DFT results

Compound; Space group; Case; Method; Remark; Result
Y6Ni2Li3CuAl6; P-6; -; DFT (PBEsol); -; formation enthalpy -0.4 eV atom⁻¹
In4Ga3AlAs8; Pm; V_{In} (q = 0) center (site 3 of 4), 32-atom simulation cell, with respect to the elemental phases; r2SCAN meta-GGA; doubtful; defect formation energy 3.8 eV
YZrTiNi9; R3m; -; DFT-LDA; -; DOS near EF (about ±0.4 eV) 1.097 states/eV per atom
NbRh2Pd; P4/mmm; Au_{Pd} center, sublattice concentration 1/8; DFT (PBEsol); -; substitution energy 0.4 eV
PuAl2; Fd-3m; neutral Al-on-Pu antisite, 24-atom cell, Pu-rich; TM; doubtful; defect formation energy 2.6 eV
BaRuO3; P6_3mc; F_{O} center, x_F = 5.56%; r2SCAN meta-GGA; doubtful: the cells may differ in a second way, such as a distortion that only some of them made, so their differences needn't come from the stated change; "lattice parameter along the a axis 5.742 Å; lattice parameter c 5.116 Å; relative change in mean atomic volume 0.199 %"
SrAuZn11; P-1; V_{Zn} (q = 0) center (next to 10 Zn), calculated in a cell of 26 atoms; r²SCAN+SOC; -; DOS near EF (about ±0.4 eV) 0.321 states/eV per atom
Co3PtNi2; C2/m; -; N12; doubtful: it includes the strain energy of another functional's geometry; formation enthalpy 0.0 eV atom⁻¹
ZrCoGe; Pnma; (001) facet, 3.6 Å thick film; HSE06 hybrid DFT; -; DOS near EF (about ±0.2 eV) 0.652 states/eV per atom
Ni5S7O; Cm; -; HSE06 hybrid DFT; -; DOS near EF (about ±0.4 eV) 0.345 states/eV per atom
AuAg4; I4/m; -; DFT (PBEsol); -; lowest optical phonon frequency at Γ (imaginary shown as negative) 92.72 cm⁻¹
IrNi5; Cm; -; HSE06 hybrid DFT; -; computed bandgap 0.0 eV
Ru4Rh3; P63/m; neutral Rh vacancy, 28-atom cell; MS-PBEl; -; DOS near EF (about ±0.4 eV) 1.003 states/eV per atom
VPd3; P6_3/mmc; (0001) facet, 8.8 Å thick film; DFT (PBEsol); -; electron work function 5.1 eV
TiAl2; I4_1/amd; Pd_{Al} center (next to 8 Al and 4 Ti), sublattice concentration 1/16; MACE-MPA-0 (machine-learned potential); -; substitution energy -0.7 eV
Ag10CuAu3; Pm; -; PET-OMat-S (machine-learned potential); -; "G_VRH 21.60 GPa; aggregate Young's modulus Y (VRH) 60.35 GPa; highest Gamma-point phonon wavenumber of the calculated cell 168.5 cm⁻¹; alloy formation enthalpy from the R-3m parent compounds Ag5Cu2 and Ag5Au2 -7.113 meV atom⁻¹; VRH Poisson's ratio 0.397; longitudinal wave velocity of the polycrystalline aggregate 3.278 km s⁻¹"